DFT results

formula; symmetry; method; density [g/cm³]; mean distance to the nearest neighbour [Å]; lattice constant a [Å]; lattice constant b [Å]; lattice constant c [Å]; mean distance from the Cd site to its 4 nearest neighbours [Å]
orthorhombic ordered Mg0.4Cd0.6Se0.8Te0.2; Imm2, #44; HSE; 4.719; 2.645; 4.366; 4.367; 30.61; 2.689